First-principles data

CdMgB4H16 in Cmm2 | r²SCAN+D3(BJ) | volume: 8.7 Å³ per atom
NbTaLiNaO6 in R3, +1% axial strain in the [1-100] direction | GLLB-SC | calculated smallest direct gap: 5.555 eV
MoTiC2 in R-3m | PET-OMat-S (machine-learned potential) | formation energy: -0.48 eV per atom
CdSnSeTe in Pmn2_1 | rev-vdW-DF2 | formation energy: -0.37 eV per atom
NbMoSe2Te2 in P-6m2, at 3 GPa | PBE+D3(BJ) | lattice constant a: 3.340 Å | lattice constant c: 13.13 Å | density: 7.878 g/cm³ | mean distance to the nearest neighbour: 2.654 Å | shortest distance from Mo to its first shell of neighbours: 2.536 Å | longest distance from Mo to its first shell of neighbours: 2.536 Å
BaMgTi2O6 in R3m | DFT-r2SCAN | formation energy: -3.14 eV per atom
ordered Sn0.25Ge0.75Se in Pm | HSE06@PBE | calculated band gap: 1.11 eV
Cu3Mg3S5Se in P3m1 | PET-OMat-S (machine-learned potential) | shear modulus (Hill average): 12.95 GPa | Young's modulus (Hill average): 36.32 GPa | elastic constant C11: 85.01 GPa | elastic constant C12: 54.78 GPa | elastic constant C13: 44.93 GPa | elastic constant C33: 99.16 GPa